First-principles data

Within r2SCAN+rVV10, HgBeTe2 (Pna21) is found to have a lattice vibrational free energy at 50 K of 31 meV atom⁻¹, a lattice vibrational free energy at 100 K of 24 meV atom⁻¹, a lattice vibrational free energy at 200 K of -1 meV atom⁻¹, a lattice vibrational free energy at 298 K of -37 meV atom⁻¹, a lattice vibrational free energy at 600 K of -189 meV atom⁻¹ and a lattice vibrational free energy at 1000 K of -449 meV atom⁻¹.
Within r2SCAN+rVV10, SnKAsS5 (No. 55) is found to have a lattice vibrational free energy at 50 K of 36 meV atom⁻¹, a lattice vibrational free energy at 100 K of 31 meV atom⁻¹, a lattice vibrational free energy at 200 K of 12 meV atom⁻¹, a lattice vibrational free energy at 298 K of -17 meV atom⁻¹, a lattice vibrational free energy at 600 K of -149 meV atom⁻¹ and a lattice vibrational free energy at 1000 K of -383 meV atom⁻¹.
Within r2SCAN+rVV10, SnIn2ZnSb4 (No. 121) is found to have a lattice vibrational free energy at 50 K of 21 meV atom⁻¹, a lattice vibrational free energy at 100 K of 14 meV atom⁻¹, a lattice vibrational free energy at 200 K of -13 meV atom⁻¹, a lattice vibrational free energy at 298 K of -52 meV atom⁻¹, a lattice vibrational free energy at 600 K of -214 meV atom⁻¹ and a lattice vibrational free energy at 1000 K of -490 meV atom⁻¹.
Within r²SCAN, Ca2BaF6 (No. 12) is found to have a lattice vibrational free energy at 50 K of 41 meV atom⁻¹, a lattice vibrational free energy at 100 K of 37 meV atom⁻¹, a lattice vibrational free energy at 200 K of 21 meV atom⁻¹, a lattice vibrational free energy at 298 K of -4 meV atom⁻¹, a lattice vibrational free energy at 600 K of -124 meV atom⁻¹ and a lattice vibrational free energy at 1000 K of -341 meV atom⁻¹.
MoN (P63/mmc) was studied in r²SCAN, where its lattice vibrational free energy at 50 K equals 68 meV atom⁻¹, its lattice vibrational free energy at 100 K equals 67 meV atom⁻¹, its lattice vibrational free energy at 200 K equals 60 meV atom⁻¹, its lattice vibrational free energy at 298 K equals 46 meV atom⁻¹, its lattice vibrational free energy at 600 K equals -34 meV atom⁻¹ and its lattice vibrational free energy at 1000 K equals -194 meV atom⁻¹.
WMo3Te4S4 (P-6m2) was studied in r2SCAN+rVV10, where its lattice vibrational free energy at 50 K equals 40 meV atom⁻¹, its lattice vibrational free energy at 100 K equals 37 meV atom⁻¹, its lattice vibrational free energy at 200 K equals 22 meV atom⁻¹, its lattice vibrational free energy at 298 K equals -3 meV atom⁻¹, its lattice vibrational free energy at 600 K equals -121 meV atom⁻¹ and its lattice vibrational free energy at 1000 K equals -336 meV atom⁻¹.
Within r²SCAN, zircon-type NbBO4 is found to have a lattice vibrational free energy at 50 K of 101 meV atom⁻¹, a lattice vibrational free energy at 100 K of 101 meV atom⁻¹, a lattice vibrational free energy at 200 K of 97 meV atom⁻¹, a lattice vibrational free energy at 298 K of 88 meV atom⁻¹, a lattice vibrational free energy at 600 K of 32 meV atom⁻¹ and a lattice vibrational free energy at 1000 K of -92 meV atom⁻¹.
double perovskite IrSm2NaO6 was studied in r²SCAN, where its lattice vibrational free energy at 50 K equals 60 meV atom⁻¹, its lattice vibrational free energy at 100 K equals 57 meV atom⁻¹, its lattice vibrational free energy at 200 K equals 47 meV atom⁻¹, its lattice vibrational free energy at 298 K equals 28 meV atom⁻¹, its lattice vibrational free energy at 600 K equals -67 meV atom⁻¹ and its lattice vibrational free energy at 1000 K equals -250 meV atom⁻¹.